formula  case  method  remark  intrinsic coercive field from the path's steepest slope (forward) [MV/cm]  intrinsic coercive field from the path's steepest slope (backward) [MV/cm]
Pca2₁ HfO₂ with 6.25% Y on cation sites, compensated by vacancies on 1.56% of O sites  (001) film at 0% biaxial strain, one quasi-random Hf30Y2O63 cell, uniform polarization reversal through the tetragonal structure  DFT-LDA  the same calculation in r2SCAN+rVV10 missed its lab check; the tetragonal structure is no minimum here, so the path may pass by others; real films switch at far lower fields  13.8  12.9
Pca2₁ Hf₀.₅Zr₀.₅O₂ with 3.12% Sr on cation sites, compensated by vacancies on 1.56% of O sites  (111) film at +2% biaxial strain, one quasi-random Zr16Hf15SrO63 cell, uniform polarization reversal through the tetragonal structure  r2SCAN meta-GGA  the same calculation in r2SCAN+rVV10 missed its lab check; the tetragonal structure is no minimum here, so the path may pass by others; real films switch at far lower fields  8.4  3.7
Pca2₁ HfO₂ with 6.25% Ca on cation sites, compensated by vacancies on 3.12% of O sites  (001) film at 0% biaxial strain, one quasi-random Hf30Ca2O62 cell, uniform polarization reversal with oxygen crossing the cation planes, through Pbcm  r2SCAN meta-GGA  the same calculation in r2SCAN+rVV10 missed its lab check; real films switch at far lower fields  20.0  20.0
polar orthorhombic (Pca21) Hf0.5Zr0.5O2 with Y on 12.5% of the cation sites and Mo on 6.25% of the cation sites  stress-free, one quasi-random Hf13Zr13Y4Mo2O64 cell, uniform polarization reversal with oxygen crossing the cation planes, through Pbcm  r²SCAN+rVV10  this method missed its lab check; real films switch at far lower fields  17.0  17.1
polar orthorhombic (Pca21) ZrO2 with Mg on 6.25% of the cation sites and Ta on 12.5% of the cation sites  stress-free, one quasi-random Zr26Ta4Mg2O64 cell, uniform polarization reversal through the tetragonal structure  DFT (PBEsol)  the same calculation in r2SCAN+rVV10 missed its lab check; real films switch at far lower fields  8.7  10.4
Ca and Hf co-doped wurtzite AlN (8.33% and 8.33% of cation sites, respectively)  (0001) film at +3% biaxial strain, one quasi-random Al40Ca4Hf4N48 cell, uniform polarization reversal through the layered hexagonal structure  DFT-LDA  the same calculation in r2SCAN+rVV10 missed its lab check; real films switch at far lower fields  15.7  15.3
Pca2₁ HfO₂ with 3.12% Sr on cation sites, compensated by vacancies on 1.56% of O sites  (001) film at +2% biaxial strain, one quasi-random Hf31SrO63 cell, uniform polarization reversal with the polar and spacer layers swapping roles  r2SCAN meta-GGA  the same calculation in r2SCAN+rVV10 missed its lab check; real films switch at far lower fields  22.1  13.2
Pca2₁ ZrO₂ with 12.5% Sc on cation sites, compensated by vacancies on 3.12% of O sites  (001) film at +2% biaxial strain, one quasi-random Zr28Sc4O62 cell, uniform polarization reversal through the tetragonal structure  r²SCAN+rVV10  this method missed its lab check; the polar phase is strongly distorted; probably an upper bound; the tetragonal structure is distorted; real films switch at far lower fields  5.7  4.2
w-ZnS:Mg with Mg at 8.33% of cation sites  stress-free, one quasi-random Zn44Mg4S48 cell, uniform polarization reversal through the layered hexagonal structure  r²SCAN+rVV10  this method missed its lab check; real films switch at far lower fields  33.2  33.8
wurtzite AlN with B on 4.17% of the cation sites and Y on 4.17% of the cation sites  stress-free, one quasi-random Al44B2Y2N48 cell, uniform polarization reversal through the layered hexagonal structure  DFT-LDA  the same calculation in r2SCAN+rVV10 missed its lab check; real films switch at far lower fields  29.3  29.7
Pca2₁ ZrO₂ with 6.25% Lu on cation sites, compensated by vacancies on 1.56% of O sites  (111) film at +2% biaxial strain, one quasi-random Zr30Lu2O63 cell, uniform polarization reversal with oxygen crossing the cation planes, through Pbcm  r²SCAN+rVV10  this method missed its lab check; real films switch at far lower fields  15.3  15.5
polar orthorhombic (Pca21) HfO2 with Sc on 3.12% of the cation sites and P on 3.12% of the cation sites  stress-free, one quasi-random Hf30ScPO64 cell, uniform polarization reversal with the polar and spacer layers swapping roles  r2SCAN meta-GGA  the same calculation in r2SCAN+rVV10 missed its lab check; another path to the same state is lower; real films switch at far lower fields  15.4  18.2